Crystal & System & Method & Remark & ¹⁷⁷Hf isotropic hyperfine parameter a_iso [MHz] & Dipolar ¹⁷⁷Hf hyperfine coupling constant T (A∥ = a_iso + 2T) [MHz] \\
\hline
monoclinic hafnium oxide & W on the Hf site neighboring an O vacancy, charge -2, spin 1, on the O site with 3 Hf at a mean 2.08 Å, about C1 symmetry, nucleus: Hf with 7 O at 2.05 to 2.26 Å, 3.73 Å from the atom with the most spin & r²SCAN on HSE06 geometries & hardly checked against measurements for such a metal; the ground state is unsure; the isotropic part lacks core polarization & 5.46 & 0.29 \\